Simulation summary

Compound & Case & Functional & Remark & Areal number density of film Pb to electrode O contacts [per nm²] & Minimum Pb(film)–O(electrode) interatomic distance d_min [Å] & Average contact length d_avg from lead in the film to oxygen in the electrode [Å] & Areal number density of film Pb to electrode Ru contacts [per nm²] & Minimum Pb(film)–Ru(electrode) interatomic distance d_min [Å] & Average contact length d_avg from lead in the film to ruthenium in the electrode [Å] \\
\hline
short-circuited capacitor of tetragonal P4mm PbZr0.5Ti0.5O3(001) with O-terminated RuO2(101) electrodes & 11 cation planes thick, ending in PbO, ordered alloy, rutile RuO2 strained to fit the film, single domain, at the interface that the polarization points toward & r2SCAN+rVV10 & not checked against measurements; the electrode is strained by up to 5.5%; an interface reacted; the film reconstructed here & 8.4 & 2.26 & 2.36 & 8.4 & 2.83 & 3.22 \\